Computed values

initially clean Al(111) with 3.6 O atoms added per nm², recoil ejection of O from the surface, kick along the outward normal to the O atom, which has 3 O-Al bonds to the surface and is outermost, 0.83 nm² cell at 0 K, one trajectory after a recoil of 9.299 eV
functional: r2SCAN molecular dynamics
instantaneous E_k of O in the surface-normal direction at 68.94 fs: 0.59 eV